First-principles data

DFT (r2SCAN) run on CsO6RuTe (Imma) finished: mean atoms-in-molecules (AIM) basin volume for Cs = 33.5 Å³, mean atoms-in-molecules (AIM) basin volume for Ru = 9.7 Å³, mean atoms-in-molecules (AIM) basin volume for Te = 8.5 Å³, mean atoms-in-molecules (AIM) basin volume for O = 13.3 Å³
DFT (r2SCAN) run on BiNb6Te8 (P-3) finished: mean atoms-in-molecules (AIM) basin volume for Bi = 33.7 Å³, mean atoms-in-molecules (AIM) basin volume for Nb = 16.2 Å³, mean atoms-in-molecules (AIM) basin volume for Te = 29.6 Å³
DFT (r2SCAN) run on NNaTl (C2/m) finished: mean atoms-in-molecules (AIM) basin volume for Na = 9.9 Å³, mean atoms-in-molecules (AIM) basin volume for Tl = 35.1 Å³, mean atoms-in-molecules (AIM) basin volume for N = 17.9 Å³
DFT (r2SCAN) run on LaNiP (P63/mmc) finished: mean atoms-in-molecules (AIM) basin volume for La = 20.8 Å³, mean atoms-in-molecules (AIM) basin volume for Ni = 15.3 Å³, mean atoms-in-molecules (AIM) basin volume for P = 21.4 Å³
r2SCAN+rVV10 run on K3ScSb2 (Ibam) finished: mean atoms-in-molecules (AIM) basin volume for K = 26.6 Å³, mean atoms-in-molecules (AIM) basin volume for Sc = 14.1 Å³, mean atoms-in-molecules (AIM) basin volume for Sb = 68.9 Å³
r2SCAN+U run on CuCr3O8 (C2/m) finished: mean atoms-in-molecules (AIM) basin volume for Cu = 10.3 Å³, mean atoms-in-molecules (AIM) basin volume for Cr = 7.4 Å³, mean atoms-in-molecules (AIM) basin volume for O = 13.8 Å³
DFT (r2SCAN) run on O6Pd3Rh (Cmmm) finished: mean atoms-in-molecules (AIM) basin volume for Pd = 13.2 Å³, mean atoms-in-molecules (AIM) basin volume for Rh = 12.7 Å³, mean atoms-in-molecules (AIM) basin volume for O = 10.1 Å³
r2SCAN+U run on tetragonal copper chromite (I41/amd) finished: mean atoms-in-molecules (AIM) basin volume for Cu = 10.9 Å³, mean atoms-in-molecules (AIM) basin volume for Cr = 7.5 Å³, mean atoms-in-molecules (AIM) basin volume for O = 11.3 Å³
DFT (r2SCAN) run on CuMgRh2Y4 (P4/mmm) finished: mean atoms-in-molecules (AIM) basin volume for Y = 16.6 Å³, mean atoms-in-molecules (AIM) basin volume for Mg = 11.8 Å³, mean atoms-in-molecules (AIM) basin volume for Rh = 35.6 Å³, mean atoms-in-molecules (AIM) basin volume for Cu = 22.5 Å³
r2SCAN+rVV10 run on Cs2PaPb2S6 (C2/m) finished: mean atoms-in-molecules (AIM) basin volume for Cs = 37.8 Å³, mean atoms-in-molecules (AIM) basin volume for Pb = 23.6 Å³, mean atoms-in-molecules (AIM) basin volume for Pa = 18.8 Å³, mean atoms-in-molecules (AIM) basin volume for S = 32.6 Å³
r2SCAN+rVV10 run on K3Pu2S6Tl (C2/m) finished: mean atoms-in-molecules (AIM) basin volume for K = 21.3 Å³, mean atoms-in-molecules (AIM) basin volume for Tl = 29.4 Å³, mean atoms-in-molecules (AIM) basin volume for Pu = 19.3 Å³, mean atoms-in-molecules (AIM) basin volume for S = 32.3 Å³
r2SCAN+rVV10 run on As2Ba4Bi5 (P2/m) finished: mean atoms-in-molecules (AIM) basin volume for Ba = 29.2 Å³, mean atoms-in-molecules (AIM) basin volume for Bi = 41.7 Å³, mean atoms-in-molecules (AIM) basin volume for As = 31.1 Å³
DFT (r2SCAN) run on Rh7Si6Zr4 (Im-3m) finished: mean atoms-in-molecules (AIM) basin volume for Zr = 12.8 Å³, mean atoms-in-molecules (AIM) basin volume for Rh = 17.6 Å³, mean atoms-in-molecules (AIM) basin volume for Si = 14.2 Å³
r2SCAN+U run on ZnMn4F10 (R-3m) finished: mean atoms-in-molecules (AIM) basin volume for Zn = 8.8 Å³, mean atoms-in-molecules (AIM) basin volume for Mn = 9.8 Å³, mean atoms-in-molecules (AIM) basin volume for F = 12.2 Å³
DFT (r2SCAN) run on Ta2AlB6 (P6/mmm) finished: mean atoms-in-molecules (AIM) basin volume for Ta = 11.5 Å³, mean atoms-in-molecules (AIM) basin volume for Al = 4.0 Å³, mean atoms-in-molecules (AIM) basin volume for B = 8.8 Å³
r2SCAN+rVV10 run on B2EuH14N2 (Pbcn) finished: mean atoms-in-molecules (AIM) basin volume for N = 17.5 Å³, mean atoms-in-molecules (AIM) basin volume for H = 7.5 Å³, mean atoms-in-molecules (AIM) basin volume for Eu = 19.0 Å³, mean atoms-in-molecules (AIM) basin volume for B = 3.6 Å³
DFT (r2SCAN) run on ordered Pd7Sb0.5As0.5 (Amm2) finished: mean atoms-in-molecules (AIM) basin volume for Pd = 15.3 Å³, mean atoms-in-molecules (AIM) basin volume for Sb = 16.0 Å³, mean atoms-in-molecules (AIM) basin volume for As = 14.8 Å³
r2SCAN+rVV10 run on C20H11ClN2O2 (P-1) finished: mean atoms-in-molecules (AIM) basin volume for C = 10.0 Å³, mean atoms-in-molecules (AIM) basin volume for H = 6.5 Å³, mean atoms-in-molecules (AIM) basin volume for O = 15.3 Å³, mean atoms-in-molecules (AIM) basin volume for N = 13.2 Å³, mean atoms-in-molecules (AIM) basin volume for Cl = 29.5 Å³
DFT (r2SCAN) run on In4Sr5Zn (P4/mmm) finished: mean atoms-in-molecules (AIM) basin volume for Sr = 22.0 Å³, mean atoms-in-molecules (AIM) basin volume for Zn = 38.4 Å³, mean atoms-in-molecules (AIM) basin volume for In = 44.6 Å³
DFT (r2SCAN) run on LaHfPt2Al (I-4m2) finished: mean atoms-in-molecules (AIM) basin volume for La = 21.8 Å³, mean atoms-in-molecules (AIM) basin volume for Hf = 14.8 Å³, mean atoms-in-molecules (AIM) basin volume for Pt = 30.3 Å³, mean atoms-in-molecules (AIM) basin volume for Al = 9.2 Å³
DFT (r2SCAN) run on LaRu2Zn2B (P4/mmm) finished: mean atoms-in-molecules (AIM) basin volume for La = 21.5 Å³, mean atoms-in-molecules (AIM) basin volume for Ru = 17.9 Å³, mean atoms-in-molecules (AIM) basin volume for Zn = 15.8 Å³, mean atoms-in-molecules (AIM) basin volume for B = 9.2 Å³
DFT (r2SCAN) run on Pd2Y3Zn (P-3m1) finished: mean atoms-in-molecules (AIM) basin volume for Y = 16.2 Å³, mean atoms-in-molecules (AIM) basin volume for Pd = 28.9 Å³, mean atoms-in-molecules (AIM) basin volume for Zn = 24.6 Å³
DFT (r2SCAN) run on CFeSc (Cmmm) finished: mean atoms-in-molecules (AIM) basin volume for Sc = 10.9 Å³, mean atoms-in-molecules (AIM) basin volume for Fe = 14.7 Å³, mean atoms-in-molecules (AIM) basin volume for C = 12.8 Å³
r2SCAN+rVV10 run on C9H20Cl2N2O5Pt (P-1) finished: mean atoms-in-molecules (AIM) basin volume for N = 9.5 Å³, mean atoms-in-molecules (AIM) basin volume for H = 5.5 Å³, mean atoms-in-molecules (AIM) basin volume for Pt = 13.3 Å³, mean atoms-in-molecules (AIM) basin volume for C = 7.7 Å³, mean atoms-in-molecules (AIM) basin volume for O = 15.6 Å³, mean atoms-in-molecules (AIM) basin volume for Cl = 31.0 Å³
DFT (r2SCAN) run on Ti2SbN (P63/mmc) finished: mean atoms-in-molecules (AIM) basin volume for Ti = 9.8 Å³, mean atoms-in-molecules (AIM) basin volume for Sb = 26.0 Å³, mean atoms-in-molecules (AIM) basin volume for N = 12.4 Å³
DFT (r2SCAN) run on Ir4Mg3V (P4/mmm) finished: mean atoms-in-molecules (AIM) basin volume for Mg = 4.7 Å³, mean atoms-in-molecules (AIM) basin volume for V = 8.8 Å³, mean atoms-in-molecules (AIM) basin volume for Ir = 22.9 Å³
r2SCAN+rVV10 run on GeTe4Tl2Zn (I-42m) finished: mean atoms-in-molecules (AIM) basin volume for Tl = 28.4 Å³, mean atoms-in-molecules (AIM) basin volume for Zn = 16.3 Å³, mean atoms-in-molecules (AIM) basin volume for Ge = 19.3 Å³, mean atoms-in-molecules (AIM) basin volume for Te = 37.8 Å³
DFT (r2SCAN) run on LaPt2Si3 (I4/mmm) finished: mean atoms-in-molecules (AIM) basin volume for La = 19.8 Å³, mean atoms-in-molecules (AIM) basin volume for Pt = 22.9 Å³, mean atoms-in-molecules (AIM) basin volume for Si = 14.9 Å³
DFT (r2SCAN) run on Ag2F6KY (R3) finished: mean atoms-in-molecules (AIM) basin volume for K = 19.2 Å³, mean atoms-in-molecules (AIM) basin volume for Ag = 21.9 Å³, mean atoms-in-molecules (AIM) basin volume for Y = 12.6 Å³, mean atoms-in-molecules (AIM) basin volume for F = 16.3 Å³
DFT (r2SCAN) run on NOSe2Tb3 (C2/m) finished: mean atoms-in-molecules (AIM) basin volume for Tb = 16.1 Å³, mean atoms-in-molecules (AIM) basin volume for O = 14.0 Å³, mean atoms-in-molecules (AIM) basin volume for N = 17.9 Å³, mean atoms-in-molecules (AIM) basin volume for Se = 33.3 Å³
r2SCAN+rVV10 run on C3H7N9O (P21/c) finished: mean atoms-in-molecules (AIM) basin volume for C = 5.6 Å³, mean atoms-in-molecules (AIM) basin volume for H = 2.7 Å³, mean atoms-in-molecules (AIM) basin volume for O = 14.7 Å³, mean atoms-in-molecules (AIM) basin volume for N = 14.3 Å³
r2SCAN+rVV10 run on AgBSe2 (P21) finished: mean atoms-in-molecules (AIM) basin volume for Ag = 20.3 Å³, mean atoms-in-molecules (AIM) basin volume for B = 7.5 Å³, mean atoms-in-molecules (AIM) basin volume for Se = 28.8 Å³